DFT results

Task: estimate the HSE06 result for a Ga dangling bond (backed by two As and one O) with Si in place of the Ga near the interface of Al2O3 on cation-terminated In0.5Ga0.5As(001) (in the In0.5Ga0.5As layer, 0.3 Å from its lower cation-terminated (001) boundary with Al2O3 (interface 2)) (remark: one site in one model; this method missed its lab check).
Answer: (+2/+1) charge transition level above the VBM of In0.5Ga0.5As 0.26 eV